Q: What does DFT-PBEsol give for the band of the C-C stretch of C bonded to two C and two Mo (mixed with the bend of CH bonded to two C and two Mo; C-C stretch of CH bonded to two C and Mo; one mode per cell) at the reacting site after the step C5H5* → C5H4* + H* (earlier: Cp is adsorbed alone) on clean Mo(110) surface (1.1 nm² supercell) (remark: the product may have lower forms)?
A: The mean bond length ⟨r⟩ of the stretching bonds is 1.452 angstrom.